DFT results

crystal  symmetry  system  method  remark  result
triclinic ordered SiSbTe1.5Se1.5  #1  -  rVV10  -  formation energy -0.20 eV per atom
cubic rhenium trioxide  -  under 12 GPa pressure  HSE06  -  DOS within ~0.2 eV of EF 0.172 states/eV per atom; ⟨vF⟩ 10.91 10⁵ m/s
tetragonal NbAu4  #87  -  PBEsol  -  elastic constant C33 216.6 GPa; elastic constant C44 43.11 GPa; Poisson's ratio νH in the Hill approximation 0.420; polycrystalline longitudinal sound velocity 3.673 km/s; vt (polycrystal) 1.360 km/s; Debye temperature (elastic) 179.0 K
tetragonal ZrIn2Ga  #123  -  LDA  doubtful: it includes the strain energy of another functional's geometry  formation energy -0.33 eV per atom
Zr2TiSi6  C222  -  r²SCAN  -  DOS within ~0.2 eV of EF 0.406 states/eV per atom
rhombohedral SnHfO3  #167  -  HSE06  -  mh* (harmonic average over directions) 0.552 m₀
trigonal HgBe7S5Se3  #156  -  r²SCAN  without LO-TO splitting  highest Γ-point phonon frequency 639 cm^-1
hexagonal barium platinate  #186  -  LDA  -  average electronic part of the relative permittivity 5.055; zero-frequency electronic refractive index (directional average) 2.248; Δn (ne − no) 0.555
Ba2PbSnO6  C2/m  -  PBEsol  -  bulk modulus B0 128 GPa
orthorhombic TeSeO4  #20  -  AM05  -  average electronic part of the relative permittivity 5.293; zero-frequency electronic refractive index (directional average) 2.301
tetragonal PdNi3Ge2  #99  -  PBEsol  -  electrical resistivity at 300 K 16.2 μΩ cm
tetragonal IrPt4Al5  #83  -  LDA+SOC  doubtful  DOS within ~0.2 eV of EF 0.324 states/eV per atom